{"compound": "decomposition of surface-bound cyclo[C(CH(CH3)2)CHCC(CH3)(O)CHCH] to adsorbed cyclo[C(CH(CH2)(CH3))CHCC(CH3)(O)CHCH] and adsorbed H over Ru(10-15)", "method": "rev-vdW-DF2", "remark": "this method missed its lab check", "activation energy (E_a) relative to the adsorbed reactant state [eV]": 0.34}
{"compound": "SiBr2CH3* → SiBrCH3* + Br* on Mo(110)", "method": "optB88-vdW//rev-vdW-DF2", "remark": "the same calculation in rev-vdW-DF2 missed its lab check; a reactant or product has no intact minimum; further bonds break past the saddle", "activation energy (E_a) relative to the adsorbed reactant state [eV]": 0.12}
{"compound": "Rh(CH2CHCH2)2(CH2CHCH)(a) → Rh(CH2CHCH2)2(a) + CH2CHCH(a) on the rhodium (211) surface", "method": "optB88-vdW//rev-vdW-DF2", "remark": "the same calculation in rev-vdW-DF2 missed its lab check; the saddle is mainly another motion than the bond's breaking", "activation energy (E_a) relative to the adsorbed reactant state [eV]": 0.15}